DFT results

Formula, System, Theory, Remark, Result
theta-alumina, "gallium–fluorine complex (GaAl–FO), charge 0, spin 1/2, on the Al site with 4 O at a mean 1.77 Å and the O site with 3 Al at a mean 1.83 Å, about Cs symmetry, nucleus: O with 2 Al at 1.74 to 1.82 Å and 1 Ga at 1.87 Å, 1.87 Å from the atom with the most spin, mean of 2 alike", HSE06, this charge is never the stable one, local p-channel spin population (PAW-sphere projection) 0.051 electrons
Si (silicon), "sulfur–platinum complex (SSi–PtSi), charge -1, spin 1/2, about Cs symmetry, nucleus: Si with 4 Si at 2.36 to 2.37 Å, 3.83 Å from the atom with the most spin, mean of 2 alike", HSE06, this charge is never the stable one; the isotropic part lacks core polarization, weakest principal silicon-29 hyperfine coupling -37.4 MHz; median-magnitude eigenvalue of A(²⁹Si) -39.3 MHz; ²⁹Si A-tensor eigenvalue of greatest magnitude -50.1 MHz